DFT results

| Crystal | Symmetry | Case | Theory | Remark | Result |
|---|---|---|---|---|---|
| a-SiO2 (4.1 OH/nm²) | - | F atom (bonded to O of the surface) of reacted F2 (split into F (on Si) and FHO (with OH from the slab, with no bond to the surface)), coverage = 0.69/nm2 | PBEsol ΔSCF on r2SCAN+rVV10 geometries | not checked against measurements; one small patch, and a learned potential made the glass; the surface is metastable, as it has a lower form; other products may be lower; less sure, as electrons probably drifted into a level that the hole pulls down | F 1s BE shift (reference: F attached to F in F2 vapor) -4.25 eV |
| the gas-phase ion-pair formation e⁻ + Ga(NMe3) → Ga⁻ + NMe3⁺ + e⁻ | - | - | B2GP-PLYP-D3(BJ)//ωB97X-D3(BJ) | not checked against measurements; an atom's spin-orbit lowering may be too small | 0 K thermochemical limit for the reaction 8.09 eV |
| diamond cubic Si | Fd-3m | S on Si's site | DFT-r2SCAN | may be far off, from a poor partition | Q_Bader(S), q = +2 -1.20 e; Q_Bader(S), q = +1 -1.14 e; Q_Bader(S), q = 0 -1.11 e |
| PF3 adsorbed on the Si-terminated (10-11) surface of hexagonal MoSi2 | - | - | r2SCAN+rVV10//rev-vdW-DF2 | the same calculation in rev-vdW-DF2 missed its lab check on binding energies | harmonic Gibbs free energy of adsorption at 10 Pa and 200 °C -0.06 eV; harmonic Gibbs free energy of adsorption at 10 Pa and 300 °C 0.20 eV; harmonic Gibbs free energy of adsorption at 10 Pa and 400 °C 0.45 eV |
| wurtzite AlN with Sc on 20.8% of the cation sites | - | stress-free, one quasi-random Al38Sc10N48 cell | r2SCAN+rVV10 | this method missed its lab check | ε_xx^∞ (x ⊥ c) 4.69; high-frequency relative permittivity ε_∞ along c 4.90 |
| amorphous HfO2 with 6.7 OH per nm² | - | O atom (bonded to C, and to 2 Hf of the surface) of intact adsorbed butanal, coverage 0.84 per nm² | r2SCAN on r2SCAN+rVV10 geometries | one small patch, and a learned potential made the glass; a bond of the surface opens | ground-state partial charge on O from Bader analysis -1.26 e; Bader charge on core-ionised O, counting the hole's positive charge -0.75 e; core-hole-induced increase in the adsorbate's Bader electron count (overestimates CT) 0.32 |
| BN | F-43m | [111] tensile deformation with full transverse and shear relaxation | DFT-r2SCAN | - | ε_trans (⊥ load, ⊥ [1-10]) at ε_axial = +10% -0.7 %; ε_trans (⊥ load, ⊥ [1-10]) at ε_axial = +10.6% -0.7 %; ε_trans (⊥ load, ⊥ [1-10]) at ε_axial = +11.2% -0.8 %; ε_trans (⊥ load, ⊥ [1-10]) at ε_axial = +12.5% -1.0 % |
| beta-Si3N4 | - | P–C complex (P_Si–C_N), charge -1, spin 1/2, on the N site with 3 Si at a mean 1.74 Å, about Cs symmetry, nucleus: Si with 4 N at 1.74 to 1.77 Å, 3.02 Å from the atom with the most spin | r2SCAN on HSE06 geometries | this charge is never the stable one | Voronoi atomic spin population ρ 0.009 electrons |
| paired Mg_Ga and O_N substituents at the 180° DW on (10-10) in wz-GaN | - | zigzag inversion domain boundary IDB*, charge state 0, defect at fractional coordinates (0.333, 0.667, 0) and (0.333, 0.667, -0.5) of the non-polar parent cell, one defect per 99 Å² of wall | LDA on r2SCAN+rVV10 geometries | not checked against measurements | E_bind (defect–wall, positive when attractive) -0.031 eV; absolute energy difference between the two domains 0.470 eV |
| rutile TiO2 with 1 Al for Ti and 1 F for O in 8 formula units | - | lowest arrangement found, (001) film at +2% biaxial strain, space group Cm, the ideal rutile cell's axes a ≤ b, single domain at 0 K and fixed strain | DFT (LDA) | the same calculation in r2SCAN+rVV10 missed its lab check; the cell is polar, so this may be a frozen ferroelectric's response; undoped rutile TiO2 comes out much too soft | smallest eigenvalue of the static dielectric tensor 75.3; intermediate principal static relative permittivity 94.9; static dielectric constant ε_s (largest principal component) 156 |
| amorphous InGaZnO4 cooled from the melt at 270 K/ps | - | O atom (bonded to 2 Ga and 1 Zn at 1.83 to 2.03 Å), pristine, quenched model 8 | HSE06 on r2SCAN geometries | such values missed their lab check; a learned potential made the glass | oxygen-17 quadrupolar coupling C_Q 4.34 MHz |
| 3C-SiC | F-43m | Ca on C's site, charge +3, 1 unpaired electron, Ca relaxed off the site, no free-carrier scattering, 1e20 defects/cm³ | r2SCAN + T-matrix and Boltzmann transport | this method missed its lab check on dopants that give free carriers; the defect's scattering is probably a little low; leaves out scattering by the defect's spin or reorientation; may not be converged in the phonon mesh | κ_L reduction at room temperature 64 %; 1/κ_defective − 1/κ_pristine at room temperature 3.5 m K/kW |
| single nitrogen vacancy near the interface of fully strained Al0.25Ga0.75N on (0001)-oriented GaN | - | GaN (0001) Ga-face against Al0.25Ga0.75N, interface 1, 4.2 Å into GaN, site bonded to 4 Ga | DFT-HSE06 | one site in one model; a metastable level; this method missed its lab check | ε(+2/+1) − E_VBM, Al0.25Ga0.75N 0.68 eV; trap level (+2/+1) below E_C of Al0.25Ga0.75N 3.04 eV |
| the reaction dmbd* → CH3C(CH2)C(CH2)CH2* + H* on Ru/Si-terminated CsCl-type RuSi(110) | - | dmbd: 2,3-dimethylbutadiene | harmonic transition-state theory on optB88-vdW//rev-vdW-DF2 | the same calculation in rev-vdW-DF2 missed its lab check on barriers | log10 k_fwd (s⁻¹) at 200 °C 5.5; log10 k_fwd (s⁻¹) at 300 °C 6.9; log10 k_fwd (s⁻¹) at 400 °C 7.8; log10 of the reverse rate coefficient in s⁻¹ per surface site at 300 °C, for unit coverages of the reacting species 11.1; log10 of the probability of reaction per surface impingement from the gas at 300 °C -0.3 |
| adsorbed Si atom on Si-terminated NiSi(101) (MnP structure) | - | topmost atoms moved to the most favorable positions found, as-cut periodicity retained | DFT-PBEsol | the same calculation in r2SCAN missed its lab check on pure metals' adatoms; a lower path may exist; this form of the face wouldn't be stable in equilibrium | diffusion barrier E_m perpendicular to [010] 0.98 eV |
| the reaction cyclo[C(C(C)(CH2))CH(O)CHC(C)CHCH]* + O* → cyclo[C(C(C)(CH2))CH(O)CC(C)CHCH]* + OH* on Ru(0001) | - | - | optB88-vdW//rev-vdW-DF2 | not checked against measurements | ΔE_r (each adsorbed species calculated separately) 1.62 eV |
| gaseous bis(tert-butylamino)silane (SiH2(NHtBu)2) | - | C atom (bonded to N and 3 C; one of 2 alike), isolated molecule | HSE06 ΔSCF on r2SCAN+rVV10 geometries | - | C 1s core ionization energy (vacuum-level reference, calibrated using one measured peak) 291.45 eV; carbon 1s core-electron binding energy shift (ΔCEBE) from C bonded to 4 H in gaseous CH4 0.60 eV |
| corundum (Al2O3) | - | O-site S (S_O), charge state 0, orientational average | r2SCAN + T-matrix and Boltzmann transport | this method missed its lab check | lattice thermal conductivity at room temperature for a defect concentration of 1 × 10¹⁷ cm⁻³ 39.5 W/m-K; κ_ph (T = 300 K, n_def = 1 × 10¹⁸ cm⁻³) 39.4 W/m-K; lattice thermal conductivity κ_l (300 K, 1e19 defects/cm³) 38.7 W/m-K; lattice contribution to the thermal conductivity at room temperature with 1 × 10²⁰ defects per cm³ 33.6 W/m-K; phononic thermal conductivity at room temperature with 1 × 10²¹ defects per cubic centimetre 20.9 W/m-K |
| CoSi2 | Fm-3m | fluorite-type structure, under a constant hydrostatic pressure of 4 GPa, in tension along [111], other stresses relaxed, stress and strain counted from the hydrostatic state | DFT-r2SCAN | the structure may change to another form before the highest stress | transverse strain along [1-10] at 9.4% tensile strain -2.9 %; transverse strain along [1-10] at 10% tensile strain -3.1 %; transverse strain along [1-10] at 12.5% tensile strain -3.7 %; transverse strain along [1-10] at 15% tensile strain -4.1 %; transverse strain along [1-10] at 17.5% tensile strain -4.5 %; transverse strain along [1-10] at 20% tensile strain -4.9 % |
| MoO2 adsorbed on Mo(110) | - | - | rev-vdW-DF2 | some starts fell apart, so it may be short-lived | adsorption zero-point energy difference, adsorbed minus free state 0.03 eV; net atoms-in-molecules (AIM) charge of the adsorbate -1.75 e; Δφ on adsorption at 1.12 nm² per adsorbate -0.35 eV; top harmonic vibrational frequency of the adsorbed species 459 cm⁻¹ |
| amorphous ternary oxide containing gallium and zinc in a mole ratio of 1 to 1 | - | Zn atom (neighbours O at 1.95, 2.00 and 2.21 Å; H at 1.58 Å; nearest metal Ga at 3.11 Å; 1.58 Å from the defect) at interstitial H (charge -1; as H on metal; nearest metals Zn at 1.6 Å, Ga at 2.2 Å, Ga at 2.4 Å, Ga at 2.9 Å and Ga at 3.0 Å) | LAK ΔSCF on r2SCAN geometries | not checked against measurements; a learned potential made the glass; usually not the lowest form at this charge; without the cell's charged background, about 0.2 eV higher per unit of positive charge | ΔE_B(Zn 2p) with respect to the pristine-film Zn average 0.12 eV |
| scission of CHNH2* into CNH2* and H* on the (011) face of PtSi terminated by Si (axes b < a < c) | - | - | optB88-vdW//rev-vdW-DF2 | not checked against measurements; the surface itself rearranges | ΔE_r (each adsorbed species calculated separately) 0.38 eV |
| Si2H6 adsorbed on Si-terminated ZrSi2(021) (axes c < a < b) | - | - | rev-vdW-DF2 | a pose with a barely broken bond is lower; some starts fell apart, so it may be short-lived | adsorption zero-point energy difference, adsorbed minus free state 0.01 eV; net atoms-in-molecules (AIM) charge of the adsorbate -0.15 e; Δφ on adsorption at 0.92 nm² per adsorbate -0.36 eV; top harmonic vibrational frequency of the adsorbed species 2143 cm⁻¹ |
| gas-phase abstraction Ir(acac)(CO)2 + NH2 → Ir(CH3C(O)CHC(CH2)O)(CO)2 + NH3 | - | acac: acetylacetonate | transition-state theory with Eckart tunneling on PW6B95-D3(BJ)//ωB97X-D3(BJ) | not checked against measurements | log10(k_∞/cm³ molecule⁻¹ s⁻¹) at 100 °C -15.1; log10(k_∞/cm³ molecule⁻¹ s⁻¹) at 200 °C -14.8; log10(k_∞/cm³ molecule⁻¹ s⁻¹) at 300 °C -14.5; log10(k_∞/cm³ molecule⁻¹ s⁻¹) at 400 °C -14.2 |